formula & symmetry & functional & E$_{form}$ [eV/atom] \\
\hline
In1 Sr3 Zn2 & P4/mmm & DFT-r2SCAN & -0.29 \\
Au3 Ga5 La2 & Ibam & DFT-r2SCAN & -0.76 \\
Al5 Ir3 Y2 & Cmc2$_{1}$ & DFT-r2SCAN & -0.89 \\
C13H12F3IN2 & P-1 & r2SCAN+rVV10 & -0.20 \\